Simulation summary

When Sr on Hf's site next to interstitial H in monoclinic HfO2 (P21/c) (charge 0, spin 1/2, about C1 symmetry, nucleus: Hf with 7 O at 2.03 to 2.28 Å, 3.91 Å from the atom with the most spin) is calculated with HSE06 (remark: this charge is never the stable one; the isotropic part lacks core polarization), the smallest-magnitude principal value of the ¹⁷⁷Hf hyperfine tensor is 4.88 MHz, the ¹⁷⁷Hf A-tensor eigenvalue of intermediate magnitude is 4.99 MHz and the principal component of A(¹⁷⁷Hf) with the largest absolute value is 15.1 MHz.